We ran r2SCAN meta-GGA on Nb5Si2 (Cmce) and found that its volume is 17 Å³/atom.